DFT results

aqueous oxidation of the Si-H bond of Si(OSiH3)3-H (a cluster model of silicon's native oxide) by HO2⁻, 3 further explicit waters, etchant at 1 mol/L, multistep oxidation / DLPNO-CCSD(T)/CBS//B3LYP-D4 plus ωB97M-V/SMD solvation (remark: this method missed its lab check; the change with temperature is unreliable) / log10(k_Eyring/s⁻¹) per bond at 80 °C with 1 mol/L etchant: 3.3
aqueous-phase germanium–silicon bond oxidation of GeH2(SiH3)-SiH3 (a model cluster for SiGe) with H2O2 as the oxidant and F⁻ present, 3 further explicit waters, etchant at 1 mol/L, its parts already together, multistep oxidation / ωB97M-V/C-PCM//B3LYP-D4 (remark: this method missed its lab check; the change with temperature is unreliable; ωB97M-V's barriers for Ge and SiGe are far above those from measured etch rates) / log10 of the reaction rate per bond in 1/s from the Eyring equation at 80 °C with the preassociated etchant complex at 1 M: -1.8
the aqueous cleavage of the Si-H bond of Si(SiH3)3-H (a cluster model of silicon) by water (helped by HF), 3 further explicit waters, etchant at 1 mol/L, associative path / DLPNO-CCSD(T)/CBS//B3LYP-D4 plus ωB97M-V/SMD solvation (remark: this method missed its lab check; the change with temperature is unreliable) / log10(k_Eyring/s⁻¹) per bond at 80 °C with 1 mol/L etchant: -12.3
cleavage of the Ge–O bond by HCl in water for the Ge(OH)3-OSi(OH)3 cluster model of oxidized SiGe, 3 further explicit waters, etchant at 1 mol/L, its parts already together, associative path / r²SCAN-D4/SMD//B3LYP-D4 (remark: this method missed its lab check; the change with temperature is unreliable) / log10 of the reaction rate per bond in 1/s from the Eyring equation at 80 °C with the preassociated etchant complex at 1 M: 7.4
oxidation of Ge(SiH3)(OH)2–SiH3 (SiGe model cluster) at the Ge–Si bond by CH3COOOH(aq), 3 further explicit waters, etchant at 1 mol/L, multistep oxidation / LC-ωPBE-D3(BJ)/SMD//B3LYP-D4 (remark: this method missed its lab check; the change with temperature is unreliable; ωB97M-V's barriers for Ge and SiGe are far above those from measured etch rates) / log10(k_Eyring/s⁻¹) per bond at 80 °C with 1 mol/L etchant: -1.8
aqueous cleavage of the Si-Si bond of Si(OH)-Si across the dimer of a nine-atom cage cut from Si(100) and capped with H (a cluster model of silicon) by water, 3 further explicit waters, in pure water, direct path with no adduct / r²SCAN-D4/SMD//B3LYP-D4 (remark: this method missed its lab check; the change with temperature is unreliable; a lower path may exist) / log10 of the Eyring rate constant per bond (s⁻¹) in pure water at 80 °C: 1.6 / log10 of the Eyring rate constant per bond (s⁻¹) in pure water at 160 °C: 2.1
aqueous oxidation of the Si-Si bond of SiH2(OH)-SiH2PH2 (a cluster model of phosphorus-doped silicon) by HO2⁻, 3 further explicit waters, etchant at 1 mol/L, multistep oxidation / r²SCAN-D4/SMD//B3LYP-D4 (remark: this method missed its lab check; the change with temperature is unreliable) / log10(k_Eyring/s⁻¹) per bond at 80 °C with 1 mol/L etchant: 7.2
aqueous cleavage of the Si-O bond of Si(OH)3-OPO(OH)2 (a cluster model of phosphosilicate glass) by HF with H3O⁺, 3 further explicit waters, etchant at 1 mol/L, its parts already together, associative path / r²SCAN-D4/SMD//B3LYP-D4 (remark: this method missed its lab check; the change with temperature is unreliable) / log10 of the reaction rate per bond in 1/s from the Eyring equation at 80 °C with the preassociated etchant complex at 1 M: 7.4
Si(OSiH3)2(NH2)-OSiH3 + F⁻ reaction in water (Si–O cleavage, silicon oxynitride cluster model), 3 further explicit waters, etchant at 1 mol/L, associative path / PBE0-D3(BJ)/SMD//B3LYP-D4 (remark: this method missed its lab check; the change with temperature is unreliable) / log10(k_Eyring/s⁻¹) per bond at 80 °C with 1 mol/L etchant: -0.2
reaction of HF with Al(OH)2(H2O)–SbH2 (model compound for AlSb) that cleaves the Al–Sb linkage in aqueous solution, 3 further explicit waters, etchant at 1 mol/L, a path on which the metal first binds the new group / ωB97M-V/C-PCM//B3LYP-D4 (remark: this method missed its lab check; the change with temperature is unreliable; the metal has fewer neighbors than in many solids, so may react far more easily than its film; the metal may hold too few waters; ωB97M-V's barriers on metals are below measured ones) / log10(k_Eyring/s⁻¹) per bond at 80 °C with 1 mol/L etchant: 6.6
Si–O bond rupture in Si(OH)2F-OH on reaction with H3PO4 in aqueous medium, 3 further explicit waters, etchant at 1 mol/L, associative path / r²SCAN-D4/SMD//B3LYP-D4 (remark: this method missed its lab check; the change with temperature is unreliable) / log10(k_Eyring/s⁻¹) per bond at 80 °C with 1 mol/L etchant: 5.6 / log10(k_Eyring/s⁻¹) per bond at 160 °C with 1 mol/L etchant: 5.1
silicon–hydrogen bond scission in Si(OH)F2-H on reaction with HF2⁻ under aqueous conditions, 3 further explicit waters, etchant at 1 mol/L, associative path / DLPNO-CCSD(T)/CBS//B3LYP-D4 plus ωB97M-V/SMD solvation (remark: this method missed its lab check; the change with temperature is unreliable) / log10(k_Eyring/s⁻¹) per bond at 80 °C with 1 mol/L etchant: 3.6
aqueous cleavage of the B-O bond of B(OH)2-OPO(OH)2 (a cluster model of borophosphosilicate glass) by water, 3 further explicit waters, in pure water, associative path / LC-ωPBE-D3(BJ)/SMD//B3LYP-D4 (remark: this method missed its lab check; the change with temperature is unreliable) / log10 of the Eyring rate constant per bond (s⁻¹) in pure water at 80 °C: 9.0 / log10 of the Eyring rate constant per bond (s⁻¹) in pure water at 160 °C: 8.6
aqueous-phase scission of the silicon–germanium bond in SiH(OH)2-GeH3 (a molecular model for SiGe) by the OH⁻ ion, 3 further explicit waters, etchant at 1 mol/L, associative path / ωB97M-V/C-PCM//B3LYP-D4 (remark: this method missed its lab check; the change with temperature is unreliable; ωB97M-V's barriers for Ge and SiGe are far above those from measured etch rates) / log10(k_Eyring/s⁻¹) per bond at 80 °C with 1 mol/L etchant: 6.9
the aqueous cleavage of the Sn-O bond of Sn(OH)3-OIn(OH)2(H2O) (a cluster model of an oxide of In, Ga, Zn or Sn, such as IGZO or ITO) by OH⁻, 3 further explicit waters, etchant at 1 mol/L, hydrolysis / ωB97M-V/C-PCM//B3LYP-D4 (remark: this method missed its lab check; the change with temperature is unreliable; the metal has fewer neighbors than in many solids, so may react far more easily than its film; the metal may hold too few waters; ωB97M-V's barriers on metals are below measured ones; forms with a further bridge, which can be much lower, were left out) / log10(k_Eyring/s⁻¹) per bond at 80 °C with 1 mol/L etchant: 5.7
the aqueous oxidation of the Si-Ge bond of Si(OSiH3)2(GeH3)-GeH3 (a cluster model of SiGe under its native oxide) by peracetic acid, 3 further explicit waters, etchant at 1 mol/L, multistep oxidation / ωB97M-V/C-PCM//B3LYP-D4 (remark: this method missed its lab check; the change with temperature is unreliable; ωB97M-V's barriers for Ge and SiGe are far above those from measured etch rates) / log10(k_Eyring/s⁻¹) per bond at 80 °C with 1 mol/L etchant: -3.0
attack of F⁻ in water that cleaves the Si–N bond at the Si(NH2)-NH corner of a Si4(NH)6 cage (a model of silicon nitride with the other corners H-capped), 3 further explicit waters, etchant at 1 mol/L, associative path / LC-ωPBE-D3(BJ)/SMD//B3LYP-D4 (remark: this method missed its lab check; the change with temperature is unreliable; ωB97M-V's Si-N barriers are far below those from measured etch rates) / log10(k_Eyring/s⁻¹) per bond at 80 °C with 1 mol/L etchant: 2.6
the aqueous cleavage of the Si-Si bond of Si(OH)3-SiH2CH3 (a cluster model of carbon-doped silicon) by OH⁻, 3 further explicit waters, etchant at 1 mol/L, associative path / LC-ωPBE-D3(BJ)/SMD//B3LYP-D4 (remark: this method missed its lab check; the change with temperature is unreliable; B3LYP-D4 and ωB97M-V disagree, so the saddle may be misplaced) / log10(k_Eyring/s⁻¹) per bond at 80 °C with 1 mol/L etchant: 2.4
Ge–Ge bond oxidation in GeH(GeH3)2-GeH3 (a germanium cluster model) by H2O2 in aqueous solution, 3 further explicit waters, etchant at 1 mol/L, one-step oxidation / LC-ωPBE-D3(BJ)/SMD//B3LYP-D4 (remark: this method missed its lab check; the change with temperature is unreliable; B3LYP-D4 and ωB97M-V disagree, so the saddle may be misplaced; ωB97M-V's barriers for Ge and SiGe are far above those from measured etch rates) / log10(k_Eyring/s⁻¹) per bond at 80 °C with 1 mol/L etchant: -19.5
aqueous cleavage of the B-O bond of [BF3-OH]⁻ by HF with H3O⁺, 3 further explicit waters, etchant at 1 mol/L, its parts already together, direct path with no adduct / ωB97M-V/C-PCM//B3LYP-D4 (remark: this method missed its lab check; the change with temperature is unreliable) / log10 of the reaction rate per bond in 1/s from the Eyring equation at 80 °C with the preassociated etchant complex at 1 M: 3.8
aqueous Si-N scission with the HF/H3O⁺ pair as the etchant (Si(NH2)3-NHBH2 cluster for SiBN), 3 further explicit waters, etchant at 1 mol/L, its parts already together, associative path / r²SCAN-D4/SMD//B3LYP-D4 (remark: this method missed its lab check; the change with temperature is unreliable; probably overstates the barrier, as another protonated group would leave first; ωB97M-V's Si-N barriers are far below those from measured etch rates) / log10 of the reaction rate per bond in 1/s from the Eyring equation at 80 °C with the preassociated etchant complex at 1 M: -3.5
aqueous SiCl(OH)2-Cl + HF reaction (Si-Cl cleavage), 3 further explicit waters, etchant at 1 mol/L, associative path / ωB97M-V/C-PCM//B3LYP-D4 (remark: this method missed its lab check; the change with temperature is unreliable) / log10(k_Eyring/s⁻¹) per bond at 80 °C with 1 mol/L etchant: 4.2
the aqueous cleavage of the Si-O bond of Si(OH)3-OSiH3 (a cluster model of SiO2) by H2SO4, 3 further explicit waters, etchant at 1 mol/L, its parts already together, associative path / ωB97M-V/C-PCM//B3LYP-D4 (remark: this method missed its lab check; the change with temperature is unreliable) / log10 of the reaction rate per bond in 1/s from the Eyring equation at 80 °C with the preassociated etchant complex at 1 M: 1.6 / log10 of the reaction rate per bond in 1/s from the Eyring equation at 160 °C with the preassociated etchant complex at 1 M: 1.8
the aqueous cleavage of the Ga-O bond of [Ga(OH)3-OSi(OH)3]⁻ (a cluster model of a silicate of Ga) by water, 3 further explicit waters, in pure water, hydrolysis / r²SCAN-D4/SMD//B3LYP-D4 (remark: this method missed its lab check; the change with temperature is unreliable; the metal has fewer neighbors than in many solids, so may react far more easily than its film; the metal may hold too few waters; ωB97M-V's barriers on metals are below measured ones; forms with a further bridge, which can be much lower, were left out) / log10 of the Eyring rate constant per bond (s⁻¹) in pure water at 80 °C: 2.7 / log10 of the Eyring rate constant per bond (s⁻¹) in pure water at 160 °C: 3.0